DFT results

r2SCAN meta-GGA predicts that interstitial N in monoclinic ZrO2 [P21/c] (net spin 1 μB at charge +2 and 0 μB at charge +1) (remark: the host also self-traps holes; from an extrapolated curve; such barriers missed their lab check, and real ones can be far lower) has a classical barrier for hole capture at charge state +1 (configuration-coordinate diagram) of 0.02 eV and an E_b (Marcus), hole capture, q = +1 of 0.03 eV.